Computed values

| Compound | Case | Theory | Remark | Result |
|---|---|---|---|---|
| antipolar Pbca-Hf0.5Zr0.5O2 with 6.25% of the host cations replaced by yttrium and 1.56% of the oxygen sites left vacant to compensate | clamped to the polar phase's (111) plane at -2% biaxial strain, in its own lowest orientation, one quasi-random Hf15Zr15Y2O63 cell | DFT-PBEsol | not checked against measurements | shortest axis of the pseudocubic unit cell 4.988 Å; bpc (apc ≤ bpc ≤ cpc) 5.053 Å; pseudocubic long-axis length 5.206 Å |
| amorphous gallium zinc oxide with an atomic Ga:Zn ratio of 5:1 | Ga atom (neighbours O at 1.90, 1.91, 1.94 and 1.95 Å; nearest metal Ga at 2.66 Å; 2.36 Å from the defect) at an O vacancy (charge +1; the missing O was bonded to 3 Ga; nearest metals Ga at 1.9 Å, Ga at 2.1 Å, Ga at 2.4 Å, Ga at 2.4 Å and Ga at 3.2 Å) | HSE06 on r²SCAN geometries | not checked against measurements; a learned potential made the glass; this method's Ga and In couplings were 30 to 70% too small in two measured radicals; the isotropic part lacks core polarization; this form is never the stable one in HSE06 | isotropic component of the ⁶⁹Ga hyperfine coupling tensor 995 MHz; smallest-magnitude principal value of the ⁶⁹Ga hyperfine tensor 947 MHz; principal value of A(⁶⁹Ga) with the second-largest magnitude 951 MHz; principal value of A(⁶⁹Ga) with the largest magnitude 1088 MHz |